Calculated properties

Task: estimate the LDA result for perovskite BaTiO3 ((001) film at +1% biaxial strain, space group Amm2, pseudocubic axes a ≤ b) (remark: the same calculation in r2SCAN+rVV10 missed its lab check; the cell is polar, so this may be a frozen ferroelectric's response; r2SCAN+rVV10 missed a lab check of how strain shifts anatase's soft mode).
Answer: soft-mode frequency along a 167 cm-1, soft-mode frequency along b 167 cm-1, soft-mode frequency along c 93 cm-1, soft-mode share of the ionic permittivity along a 0.20, soft-mode share of the ionic permittivity along b 0.20 and soft-mode share of the ionic permittivity along c 0.99